Simulation summary

cubic LaAlO3 (Pm-3m), -3% uniaxial strain along [001], other dimensions held
functional: PBEsol
elastic strain energy: 12.17 meV per atom
stress along the uniaxial loading direction (positive for tension): -12.56 GPa

BN, nanosheet, strained +0.75% along both in-plane axes
functional: PBEsol
remark: without LO-TO splitting
highest Γ-point phonon frequency: 1325 cm^-1

ZnCdMgTe3 (#156), biaxial ε_∥ = +1%, (0001) plane
functional: PBEsol
m_e*: 0.09 m0

ordered Si0.5Ge0.5 (#160), biaxial ε_∥ = +2.4%, (0001) plane
functional: PBE
V/N: 23.0 Å3/atom

ordered AlTa0.5Nb0.5Se4 (#12)
functional: PBEsol
average DOS within approximately ±0.4 eV of the Fermi level: 0.279 states/eV per atom

Ti2SiGe (Pmmm), +2.4% biaxial strain in the (100) plane
functional: LDA
calculated E_gap: 0.00 eV

V3Ta4C7 (#166)
functional: PET-MAD-S 1.6 (machine-learned potential)
enthalpy of formation: -0.66 eV atom⁻¹

ordered PtMoSe0.5Te3.5 (#6)
functional: optB88-vdW
remark: doubtful: it includes the strain energy of another functional's geometry
enthalpy of formation: -0.17 eV atom⁻¹

SnTiSe4 (#31)
functional: rVV10
average DOS within approximately ±0.4 eV of the Fermi level: 0.402 states/eV per atom
total energy with respect to the P3m1 configuration with 0% unlike-atom pairs: 12.13 meV per atom

GaAlSb2 (R3m), -1.5% uniaxial strain along [0001]
functional: HSE06@PBE
calculated E_gap: 0.71 eV

GaV5C2 (#140)
functional: PBE
enthalpy of formation: -0.38 eV atom⁻¹

Ta5MoC6 (C2/m), at 10 GPa
functional: PBEsol
average DOS within approximately ±0.4 eV of the Fermi level: 0.333 states/eV per atom

Fe2Ni (#225)
functional: PBE
average DOS within approximately ±0.2 eV of the Fermi level: 1.060 states/eV per atom
mean carrier speed at the Fermi energy: 2.788 10⁵ m/s
spin polarization near the Fermi level: -74.88 %
maximum local spin moment: 2.806 μB

HfS2, nanosheet, uniaxial Δa/a_0 = +2% at fixed transverse dimensions, with a the shortest lattice vector
functional: PET-OMat-S (machine-learned potential)
elastic strain energy: 3.581 meV per atom
2D uniaxial stress σ (positive in tension): 1.453 N/m

TiVGe2 (R-3m)
functional: PET-MAD-S 1.6 (machine-learned potential)
remark: without LO-TO splitting
highest Γ-point phonon frequency: 311 cm^-1

AlGa3In2N6 (#156)
functional: SevenNet-0 (machine-learned potential)
lowest zone-centre optic mode frequency (negative when imaginary): 56.14 cm^-1